Calculations on gaseous TaO2Br (name: bromodioxotantalum) with binary-encounter-Bethe (BEB) theory on G0W0 levels//ωB97X-D3(BJ) (remark: not checked against measurements) yield an electron-impact ionisation rate coefficient for Maxwellian electrons at kT = 2 eV of 2.4e-16 m³/s, an electron-impact ionisation rate coefficient for Maxwellian electrons at kT = 3 eV of 2.2e-15 m³/s, an electron-impact ionisation rate coefficient for Maxwellian electrons at kT = 5 eV of 1.6e-14 m³/s and an electron-impact ionisation rate coefficient for Maxwellian electrons at kT = 10 eV of 8.2e-14 m³/s.
With binary-encounter-Bethe (BEB) theory on G0W0 levels//ωB97X-D3(BJ), we obtain for gaseous ZrHCl2 (name: dichlorohydridozirconium) (remark: not checked against measurements) an electron-impact ionisation rate coefficient for Maxwellian electrons at kT = 2 eV of 4.4e-16 m³/s, an electron-impact ionisation rate coefficient for Maxwellian electrons at kT = 3 eV of 3.3e-15 m³/s, an electron-impact ionisation rate coefficient for Maxwellian electrons at kT = 5 eV of 2e-14 m³/s and an electron-impact ionisation rate coefficient for Maxwellian electrons at kT = 10 eV of 9.5e-14 m³/s.
Calculations on gaseous Hf(NMe2)3(NSi2H6) (name: tris(dimethylamido)(disilylamido)hafnium) with binary-encounter-Bethe (BEB) theory on G0W0 levels//ωB97X-D3(BJ) (remark: not checked against measurements) yield an electron-impact ionisation rate coefficient for Maxwellian electrons at kT = 2 eV of 1.5e-15 m³/s, an electron-impact ionisation rate coefficient for Maxwellian electrons at kT = 3 eV of 1.1e-14 m³/s, an electron-impact ionisation rate coefficient for Maxwellian electrons at kT = 5 eV of 6.3e-14 m³/s and an electron-impact ionisation rate coefficient for Maxwellian electrons at kT = 10 eV of 3.1e-13 m³/s.
With binary-encounter-Bethe (BEB) theory on G0W0 levels//ωB97X-D3(BJ), we obtain for gaseous SiF(NMe2) (name: (dimethylamido)fluorosilicon) (remark: not checked against measurements) an electron-impact ionisation rate coefficient for Maxwellian electrons at kT = 2 eV of 3.5e-16 m³/s, an electron-impact ionisation rate coefficient for Maxwellian electrons at kT = 3 eV of 2.6e-15 m³/s, an electron-impact ionisation rate coefficient for Maxwellian electrons at kT = 5 eV of 1.6e-14 m³/s and an electron-impact ionisation rate coefficient for Maxwellian electrons at kT = 10 eV of 8.4e-14 m³/s.
Calculations on gaseous GeFI2 (name: fluorodiiodogermyl radical) with binary-encounter-Bethe (BEB) theory on G0W0 levels//ωB97X-D3(BJ) (remark: not checked against measurements) yield an electron-impact ionisation rate coefficient for Maxwellian electrons at kT = 2 eV of 6.7e-16 m³/s, an electron-impact ionisation rate coefficient for Maxwellian electrons at kT = 3 eV of 5e-15 m³/s, an electron-impact ionisation rate coefficient for Maxwellian electrons at kT = 5 eV of 2.8e-14 m³/s and an electron-impact ionisation rate coefficient for Maxwellian electrons at kT = 10 eV of 1.3e-13 m³/s.
With binary-encounter-Bethe (BEB) theory on G0W0 levels//ωB97X-D3(BJ), we obtain for gaseous TeH(NCO) (name: hydrido(isocyanato)tellurium) (remark: not checked against measurements) an electron-impact ionisation rate coefficient for Maxwellian electrons at kT = 2 eV of 4.3e-16 m³/s, an electron-impact ionisation rate coefficient for Maxwellian electrons at kT = 3 eV of 2.8e-15 m³/s, an electron-impact ionisation rate coefficient for Maxwellian electrons at kT = 5 eV of 1.6e-14 m³/s and an electron-impact ionisation rate coefficient for Maxwellian electrons at kT = 10 eV of 7.5e-14 m³/s.
With binary-encounter-Bethe (BEB) theory on G0W0 levels//ωB97X-D3(BJ), we obtain for gaseous In(NMe3) (name: (trimethylamine)indium) (remark: not checked against measurements) an electron-impact ionisation rate coefficient for Maxwellian electrons at kT = 2 eV of 5.3e-15 m³/s, an electron-impact ionisation rate coefficient for Maxwellian electrons at kT = 3 eV of 1.6e-14 m³/s, an electron-impact ionisation rate coefficient for Maxwellian electrons at kT = 5 eV of 5.1e-14 m³/s and an electron-impact ionisation rate coefficient for Maxwellian electrons at kT = 10 eV of 1.6e-13 m³/s.
Calculations on gaseous GaMe2(StBu) (name: (tert-butanethiolato)dimethylgallium) with binary-encounter-Bethe (BEB) theory on G0W0 levels//ωB97X-D3(BJ) (remark: not checked against measurements) yield an electron-impact ionisation rate coefficient for Maxwellian electrons at kT = 2 eV of 8e-16 m³/s, an electron-impact ionisation rate coefficient for Maxwellian electrons at kT = 3 eV of 6e-15 m³/s, an electron-impact ionisation rate coefficient for Maxwellian electrons at kT = 5 eV of 3.7e-14 m³/s and an electron-impact ionisation rate coefficient for Maxwellian electrons at kT = 10 eV of 1.9e-13 m³/s.